Simulation summary

ZrSnSe4 (#11), sheet, 1-layer-thick film | rVV10 | electron effective mass: 0.51 electron masses
Nb2WAlC2 (#186), neutral antisite aluminum on the tungsten sublattice, periodic cell with 48 atoms | DFT-r2SCAN | density of states within about 0.4 eV of the Fermi level: 0.342 states/eV per atom
Cr2Rh (#227) | HSE12 | density of states within about 0.4 eV of the Fermi level: 0.434 states/eV per atom
HfNiGe2 (#31), (100) surface, thickness t = 7.8 Å | DFT-r2SCAN | mean distance to the nearest neighbour: 2.457 Å | distance between the film's outermost nuclei: 6.287 Å | shortest distance between two atoms: 2.278 Å
MgAgInSe3 (#8), (010) surface, thickness t = 4.2 Å | DFT-HSE06 | electron affinity: 3.56 eV
Ag7Cu2 (#148), (10-11) surface, thickness t = 8.3 Å | EAM (force field) | surface energy: 1.08 J/m²
TiRh2Ni (#123) | DFT-r2SCAN | density of states within about 0.4 eV of the Fermi level: 0.843 states/eV per atom
SrMg2Rh2 (#139) | DFT-r2SCAN | density of states within about 0.4 eV of the Fermi level: 0.457 states/eV per atom
PbHf2ZrO7 (P21/m) | DFT-HSE06 | calculated band gap: 4.30 eV
Fe6Ga (#166) | DFT-PBEsol | formation energy: -0.07 eV per atom
TaRu2Fe (#225), (110) surface, thickness t = 6.5 Å | DFT-PBEsol | mean distance to the nearest neighbour: 2.577 Å | distance between the film's outermost nuclei: 4.352 Å | shortest distance between two atoms: 2.542 Å
Mg3TiZn8 (#156), substitutional tin impurity at the magnesium site (next to 4 Mg and 12 Zn), 1/9 substitution | DFT-PBEsol | substitution energy: 0.49 eV
CsLaTe2 (#166), (11-20) surface, thickness t = 7.0 Å | HSEsol | calculated smallest direct gap: 1.814 eV
MgV2Cl6 (#12), sheet, 1-layer-thick film | DFT-r2SCAN (remark: not the ground state; doubtful) | electron effective mass: 1.35 electron masses
Co3Si (#225), neutral antisite silicon on the cobalt sublattice (next to 4 Co and 4 Si), supercell of 32 atoms, under cobalt-rich conditions | DFT (LDA) (remark: doubtful: it includes the strain energy of another functional's geometry) | formation energy: 1.42 eV
YMnPdSi2 (I-4m2) | DFT-PBEsol (remark: without LO-TO splitting) | highest zone-center phonon: 421 cm⁻¹